one additional F atom incorporated in an amorphous W2N matrix, energetically most favourable site in one cell, with tungsten neighbours 2.14, 2.19, 2.46 and 2.70 Å away, ZPVE omitted; RPBE on rescaled r2SCAN geometries (remark: not checked against measurements; a cell of the glass isn't fully settled; a most stable site has a host atom moved to another place, and a lower one may have been missed; a learned potential made the glass); solution energy at the most stable site (per atom, from F2 gas): -2.73 eV
elementary step SiH4(ads) → SiH3(ads) + H(ads) on PF3-precovered (2.9 nm⁻²) δ-Ni2Si(100) with Ni termination, indexed in the b < a < c setting, 1.05 nm² surface supercell; harmonic transition-state theory on RPBE//rev-vdW-DF2 (remark: the layer rearranges into a higher form than its reference, and a lower one may exist); log10 of the backward rate constant in s⁻¹ (300 °C, per site at unit coverages): 11.0
gaseous VO(OiPr)2, name: diisopropoxooxovanadium; binary-encounter-Bethe (BEB) theory on G0W0 levels//ωB97X-D3(BJ) (remark: not checked against measurements); electron-impact ionization rate coefficient (Maxwellian electrons, kT = 2 eV): 4.3e-16 m³/s; electron-impact ionization rate coefficient (Maxwellian electrons, kT = 3 eV): 4e-15 m³/s; electron-impact ionization rate coefficient (Maxwellian electrons, kT = 5 eV): 2.9e-14 m³/s; electron-impact ionization rate coefficient (Maxwellian electrons, kT = 10 eV): 1.6e-13 m³/s
4H-silicon carbide, Ca-for-Si substitution (CaSi), 4H polytype, charge -1, spin 1/2, on the quasi-cubic site of Si, about Cs symmetry, nucleus: Si with 4 C at 1.85 to 1.89 Å, 4.44 Å from the atom with the most spin, mean of 2 alike; hybrid DFT (HSE06) (remark: rough, as it's sensitive to the k-mesh; the isotropic part lacks core polarization); isotropic ²⁹Si hyperfine coupling a: -2.92 MHz; axial ²⁹Si hyperfine coupling b (A∥ = a + 2b): -2.52 MHz
wurtzite AlN in P63mc, Ca on Al's site next to S on N's site, charge 0, atom: Ca with 4 N at 2.17 to 2.52 Å and 1 S at 2.47 Å, part of the defect; PBEsol ΔSCF on r2SCAN geometries (remark: such values missed their lab check, which had only other elements); core-level Ca 2p binding-energy shift (relative to Ca on Al's site at charge -1): 0.24 eV
N vacancy close to the GaN(0001)/Al2SiO5 interface, 3.5 Å deep in GaN from interface 2, the N-polar (000-1) face of GaN in contact with Al2SiO5, 4-fold Ga coordinated; hybrid DFT (HSE06) (remark: one site in one model; one charge is only metastable; this method missed its lab check; includes rebonding); mass-weighted displacement ΔQ between the charge states (+1/-1): 14.1 amu^½ Å
a-GaZnO (Ga:Zn = 2:1), Zn atom (bonded to 4 O; 2.32 Å from the defect) at interstitial H (charge +1; as a hydroxyl; nearest metals Zn at 2.3 Å, Ga at 2.4 Å, Ga at 2.9 Å, Zn at 3.0 Å and Ga at 3.1 Å); DFT (r2SCAN) (remark: such values missed their lab check; a learned potential made the glass; includes a lasting rearrangement of the glass); quadrupole coupling C_Q of ⁶⁷Zn: 10.4 MHz; field-gradient asymmetry η: 0.65
indium phosphide in F-43m, No. 216, beryllium on the indium site at the undissociated screw dislocation, Burgers vector 1/2⟨110⟩, line along ⟨110⟩, core structure: glide set, reconstructed with a double period, one defect per 16.7 Å of line; DFT (r2SCAN); distance from Be to its nearest atom (at the core, charge +1): 2.14 Å; Löwdin charge of Be (at the core, charge +1): 1.35 e; distance of its best site from the core's centre (charge +1): 1.8 Å; excess Voronoi volume of its best site in the clean core (charge +1): 10.8 %
Al/Mo(211) (single adatom); transition-state theory on RPBE with r2SCAN+rVV10's prefactor (remark: the same calculation in r2SCAN+rVV10 missed its lab check on barriers); rate per path of hopping in the easiest direction (25 °C): 760000 s⁻¹; rate per path of hopping in the easiest direction (100 °C): 1.7e+07 s⁻¹; rate per path of hopping in the easiest direction (250 °C): 6.1e+08 s⁻¹; rate per path of hopping in the easiest direction (400 °C): 4.4e+09 s⁻¹
monoclinic HfO2 in P21/c, Nb on Hf's site next to interstitial F, charge +1, spin 1/2, about C1 symmetry, nucleus: Hf with 7 O at 2.06 to 2.27 Å and 1 F at 2.23 Å, 2.2 Å from the atom with the most spin; DD-PBE0 on HSE06 geometries; net spin on the atom (in its Voronoi cell): -0.002 electrons
H/Si(100)-(2×1) at 1 ML, one H on every dimer atom, with 6.8 per nm² of the H exchanged for Cl, one impact of a neutral 25 eV Ar atom, incidence: normal, impact parameters: 1.95 Å (Cl, 1.9 Å above origin) and 1.23 Å (Si, 2.5 Å below origin), slab temperature: 0 K, depth origin: topmost host atom, positive downward; r2SCAN molecular dynamics (remark: one trajectory, not a mean); depth of the projectile (at 1.2 fs): -5.06 Å; depth of the projectile (at 7.1 fs): -4.41 Å; depth of the projectile (at 13 fs): -3.76 Å; depth of the projectile (at 19.1 fs): -3.11 Å; depth of the projectile (at 25.5 fs): -2.47 Å; depth of the projectile (at 32.3 fs): -1.83 Å
Ruddlesden-Popper Ca5Sn4O13, stress-free, space group Cmc21, the ideal Ruddlesden-Popper cell's axes a ≤ b; DFT (LDA) (remark: the same calculation in r2SCAN+rVV10 missed its lab check); soft-mode frequency along a: 189 cm-1; soft-mode frequency along b: 189 cm-1; soft-mode frequency along c: 106 cm-1; soft-mode share of the ionic permittivity along a: 0.14; soft-mode share of the ionic permittivity along b: 0.14; soft-mode share of the ionic permittivity along c: 0.20
CoH(PF3)4 adsorbed on Si-terminated CoSi2(111) precovered with 2.7 N(CH3)2 per nm², 1.49 nm² cell; RPBE//rev-vdW-DF2 (remark: the same calculation in rev-vdW-DF2 missed its lab check on clean surfaces); adsorption energy (negative if bound): 0.62 eV; change in adsorption energy from the clean surface (positive if weaker): 0.35 eV
α-cristobalite SiO2(101) surface with 4.9 single silanol groups per nm², band of the C-C stretch of CH3 bonded to C (mixed with the rock of CH3 bonded to C; one mode per cell) at the reacting site before the step O-Ru(EtCp)* + N2H4 → O-Ru(NHNH2)* + EtCpH (earlier: Ru(EtCp)(dmpd) binds at O-H and loses dmpd as Hdmpd; dmpd = 2,4-dimethylpentadienyl), 1.6 nm² supercell; DFT (PBEsol) (remark: such values missed their lab check in r2SCAN+rVV10; another conformer than in r2SCAN+rVV10); harmonic wavenumber: 963 cm-1
amorphous SiO2 between Pt(111) electrodes, Si atom (bonded to 4 O at 1.62 to 1.63 Å; 3.0 Å into the amorphous SiO2 from the electrode's outer plane) in a stack; PBEsol ΔSCF on r2SCAN geometries (remark: atoms' shifts narrowly missed their lab check; one small model of the interface; the stack has a lower, rebuilt form; the oxide's binding energies are probably too high); core-level Si 2p binding energy (from the Fermi level, calibrated to one measured line): 102.08 eV
a-GaZnO (Ga:Zn = 5:1), O atom (bonded to 3 Ga at 1.84 to 2.06 Å), sample 3, generated by quenching, no defect introduced; HSE06 on r2SCAN geometries (remark: such values missed their lab check; a learned potential made the glass); quadrupole coupling C_Q of ¹⁷O: 5.14 MHz
zinc-blende GaAs in F-43m, Pd on Ga's site, net spin 3 μB at charge 0 and 2 μB at charge -1; DFT (r2SCAN) (remark: the spin is unsure; such barriers missed their lab check, and real ones can be far lower); Marcus capture barrier (electron capture at charge 0): 0.33 eV; Marcus capture barrier (hole capture at charge -1): 0.18 eV
amorphous In-Ga-Zn oxide (In:Ga:Zn = 3:2:1), O atom (neighbours In at 2.09 Å (which has 5 O), In at 2.09 Å (5 O), Zn at 2.17 Å (5 O), In at 2.39 Å (7 O)), defect-free, quenched sample 6; DFT (r2SCAN) (remark: not checked against measurements; a learned potential made the glass); initial-state O 1s binding-energy shift (relative to its element's mean in the defect-free film): 0.33 eV
carbon in Fd-3m, No. 227, complex formed by substitutional O and substitutional O (OC–OC), charge +1, spin 1/2, about Cs symmetry, nucleus: C with 3 C at 1.47 to 1.49 Å, with the most spin; hybrid DFT (HSE06); principal ¹³C hyperfine value (smallest in size): 96.5 MHz; principal ¹³C hyperfine value (middle in size): 96.7 MHz; principal ¹³C hyperfine value (largest in size): 326 MHz; core-polarization part of the isotropic ¹³C hyperfine coupling: -91.7 MHz
the reaction CH3C(O)2CHC(O)O* + O* → CH3C(O)2CC(O)O* + OH* on Rh(100); rev-vdW-DF2 (remark: not checked against measurements); reaction energy (each species adsorbed separately): 0.09 eV
rearranged form of fluorinated β-Ga2O3(010), with terminal F and bridging F, recoil ejection of F from the surface, kick 25° from the outward normal at a random open azimuth to the F atom, which has 1 F-Ga bond to the surface and is outermost, 1.37 nm² cell at 0 K; RPBE on r2SCAN geometries (remark: not checked against measurements); frozen-atom removal energy (to take neutral F far away with every atom frozen): 4.95 eV
a-InZnO (In:Zn = 1:2), Zn atom (bonded to 4 O; 3.93 Å from the defect) at interstitial H (charge +1; as a hydroxyl; nearest metals Zn at 2.4 Å, Zn at 2.4 Å, Zn at 2.5 Å, Zn at 2.6 Å and In at 2.6 Å); DFT (r2SCAN) (remark: not checked against measurements; a learned potential made the glass; without the cell's charged background, about 0.2 eV higher per unit of positive charge; with the core hole its sign may differ); initial-state Zn 1s binding-energy shift (relative to its element's mean in the defect-free film): -0.09 eV; initial-state Zn 1s binding-energy shift (relative to the same atom without the defect): 0.04 eV
reaction Hf(N(CH3)2)CpN* + H* → HfCpN* + HN(CH3)2* on Hf/N-terminated HfN(100); RPBE//rev-vdW-DF2 (remark: this method puts whole depositions too far uphill); reaction energy (each species adsorbed separately): 1.24 eV
ordinary Si-Si bond with one extra F, near the interface of Si4O5N2 with Si(001), 0.1 Å deep in a-Si4O5N2, measured from interface 2; hybrid DFT (HSE06) (remark: one site in one model; its depth differs with its charge; this method missed its lab check); isotropic Si-29 hyperfine coupling of the atom with the most spin (charge state 0): -358.0 MHz